NbW2Ge2Si4 (space group Fmm2, #42), uniaxial [010] strain of -1.5%
functional: MS-PBEl
density of states within about 0.2 eV of the Fermi level: 0.280 states/eV per atom

Hf3ZrP4O2 (space group Amm2, #38)
functional: DFT-HSE06
density of states within about 0.2 eV of the Fermi level: 0.101 states/eV per atom

NbC (space group P-6m2), +1.6% uniaxial strain along [0001], other dimensions held
functional: PBEsol+SOC
density of states within about 0.2 eV of the Fermi level: 0.855 states/eV per atom
mean Fermi velocity: 3.536 10⁵ m/s

Sc2InS (space group R3m, #160), +3.38% shear, axes [0001] and [1-100]
functional: DFT-r2SCAN
density of states within about 0.2 eV of the Fermi level: 0.512 states/eV per atom
mean Fermi velocity: 3.799 10⁵ m/s
energy relative to the unstrained cell: 4.093 meV/atom
shear stress: 1.855 GPa

MoCr5AlGa (space group Pmm2, #25)
functional: GAM
density of states within about 0.2 eV of the Fermi level: 0.687 states/eV per atom

HfMnRhFe (space group F-43m, #216)
functional: OFR2
density of states within about 0.2 eV of the Fermi level: 0.663 states/eV per atom
mean Fermi velocity: 2.506 10⁵ m/s
spin polarisation near the Fermi level: 47.16 %
largest spin moment on one atom: 3.343 μB

LaZn3Al (space group I4mm), at 4 GPa
functional: OFR2
density of states within about 0.2 eV of the Fermi level: 0.418 states/eV per atom

ZnAu (space group P4/mmm, #123), lattice parameters set to TaAu values
functional: DFT-HSE06
density of states within about 0.2 eV of the Fermi level: 0.250 states/eV per atom
mean Fermi velocity: 13.55 10⁵ m/s
shear modulus (Hill average): 13.66 GPa
Young's modulus (Hill average): 38.64 GPa
elastic constant C11: 135.2 GPa
elastic constant C12: 49.31 GPa

Nb3SeS (space group Cmcm, #63)
functional: rev-vdW-DF2
remark: doubtful
density of states within about 0.2 eV of the Fermi level: 0.481 states/eV per atom

Sc2GeTe (space group P3m1)
functional: DFT-PBEsol
density of states within about 0.2 eV of the Fermi level: 0.515 states/eV per atom

NbCu3Al (space group Cmcm, #63), uniaxial [001] strain of +0.75%
functional: DFT-PBEsol
density of states within about 0.2 eV of the Fermi level: 0.456 states/eV per atom
energy relative to the unstrained cell: 0.219 meV/atom
uniaxial stress, positive in tension: 0.714 GPa

V3Ag2 (space group I4/mmm, #139), lattice parameters set to Ti3Ag2 values
functional: DFT-HSE06
density of states within about 0.2 eV of the Fermi level: 0.512 states/eV per atom
shear modulus (Hill average): 30.83 GPa
Young's modulus (Hill average): 76.82 GPa
elastic constant C11: 127.9 GPa
elastic constant C12: 8.90 GPa
elastic constant C13: 31.87 GPa

Zr2Ti4GeAs2 (space group Amm2, #38), pressurized to 4.5 GPa
functional: BEEF-vdW
density of states within about 0.2 eV of the Fermi level: 0.516 states/eV per atom

CTe2 (space group Cmce, #64), pressurized to 3 GPa
functional: HISS
density of states within about 0.2 eV of the Fermi level: 0.056 states/eV per atom

Zr2IrSi2 (space group Immm, #71)
functional: DFT-r2SCAN
remark: doubtful: the average over energy may be far from the value at the Fermi level itself, and can even change the other way
density of states within about 0.2 eV of the Fermi level: 0.521 states/eV per atom

MgHg2SSe2 (space group P3m1, #156)
functional: r2SCAN+rVV10
density of states within about 0.2 eV of the Fermi level: 0.339 states/eV per atom